Calculated properties

1. CoPdNi<sub>3</sub> in Imm2, +2.4% strain applied along the [001] axis: EAM (force field) E<sub>strain</sub> 2.008 meV atom⁻¹, uniaxial stress (tension positive) 2.113 GPa
2. PtNi<sub>3</sub>Ge<sub>4</sub> in Pm, uniaxial strain ∥ [010]: +4.5%, transverse dimensions constant: MACE-MPA-0 (machine-learned potential) E<sub>strain</sub> 13.42 meV atom⁻¹, uniaxial stress (tension positive) 6.380 GPa
3. Na<sub>2</sub>LiCa<sub>6</sub>N<sub>3</sub>Se<sub>3</sub> in C2/m, (100) biaxial strain, ε<sub>∥</sub> = +3%, ε<sub>⊥</sub> = 0: r2SCAN meta-GGA E<sub>strain</sub> 15.90 meV atom⁻¹, average in-plane stress (σ<sub>xx</sub> + σ<sub>yy</sub>)/2 (tensile > 0) 4.085 GPa
4. ScHf<sub>2</sub>Fe<sub>9</sub> in R-3m, -4.5% strain applied along the [0001] axis: PET-OMat-S (machine-learned potential) E<sub>strain</sub> 18.52 meV atom⁻¹, uniaxial stress (tension positive) -9.820 GPa
5. In<sub>2</sub>AlN<sub>3</sub> in P3m1, +1.5% strain applied along the [0001] axis: DFT (PBEsol) E<sub>strain</sub> 2.209 meV atom⁻¹, uniaxial stress (tension positive) 3.685 GPa
6. Sr<sub>3</sub>Al<sub>2</sub>O<sub>6</sub> in I4/mmm, -2.4% isotropic strain within the (100) plane: rigid-ion Morse (force field) E<sub>strain</sub> 5.016 meV atom⁻¹, average in-plane stress (σ<sub>xx</sub> + σ<sub>yy</sub>)/2 (tensile > 0) -2.716 GPa
7. Ge<sub>3</sub>Si<sub>2</sub>C in Cm, +1% isotropic strain within the (001) plane: PET-OMat-S (machine-learned potential) E<sub>strain</sub> 1.900 meV atom⁻¹, average in-plane stress (σ<sub>xx</sub> + σ<sub>yy</sub>)/2 (tensile > 0) 1.738 GPa
8. ordered PbSe<sub>0.5</sub>S<sub>0.5</sub> in P4/mmm, (001) biaxial strain, ε<sub>∥</sub> = +1.5%, ε<sub>⊥</sub> = 0: r2SCAN meta-GGA E<sub>strain</sub> 5.377 meV atom⁻¹, average in-plane stress (σ<sub>xx</sub> + σ<sub>yy</sub>)/2 (tensile > 0) 2.008 GPa